Computed values

When a Ga atom (bonded to 4 O at 1.82 to 1.89 Å) (the 2nd highest in coupling of 4 such) in amorphous Ga2O3 (a-Ga2O3) (defect-free, quenched sample 8) is calculated with HSE06 on r²SCAN geometries (remark: such values missed their lab check; a learned potential made the glass; the sign means little, as η is near 1), the ⁷¹Ga NMR quadrupolar coupling parameter C_Q is 18.6 MHz.
We ran HSE06 on r²SCAN geometries on a Ga atom (bonded to 5 O; 2.84 Å from the defect) at an O vacancy holding one H (charge +1; as H on metal; the missing O was bonded to 1 In and 2 Ga; nearest metals Ga at 1.9 Å, In at 2.3 Å, Ga at 2.5 Å, Ga at 2.8 Å and Ga at 3.5 Å) in amorphous ternary oxide containing indium and gallium in a mole ratio of 1 to 2 (remark: such values missed their lab check; a learned potential made the glass) and found that its ⁷¹Ga NMR quadrupolar coupling parameter C_Q is 10.1 MHz.
We ran HSE06 on r²SCAN geometries on a Ga atom (bonded to 5 O at 1.87 to 1.99 Å) in amorphous ternary oxide containing gallium and zinc in a mole ratio of 5 to 1 (defect-free, quenched sample 5) (remark: such values missed their lab check; a learned potential made the glass) and found that its ⁷¹Ga NMR quadrupolar coupling parameter C_Q is 22.8 MHz.
We ran r²SCAN on a Ga atom (bonded to 4 O at 1.81 to 1.86 Å) (the higher in coupling of 2 such) in amorphous ternary oxide containing gallium and zinc in a mole ratio of 2 to 1 (defect-free, quenched sample 5) (remark: such values missed their lab check; a learned potential made the glass) and found that its ⁷¹Ga NMR quadrupolar coupling parameter C_Q is 10.8 MHz and its η (EFG) is 0.72.